{"formula": "H/Ir(100) (fcc Ir) at 7.6 H atoms/nm² after random deposition and annealing", "case": "2 structures sampled and averaged, surface repeat unit of 118 Å²", "xc": "r2SCAN + Boltzmann transport", "remark": "this method missed its lab check", "complement of the specularity parameter, 1 - p (0 for specular scattering)": 0.425, "dρ/d(1/t) per surface in the thick-film limit [μΩ cm nm]": 3.15}